compound, symmetry, functional, size of the longitudinal piezoelectric coefficient d along c [pC/N]
rhombohedral TbK2CsCl6, No. 146, "PBEsol, for one domain at 0 K", 19.8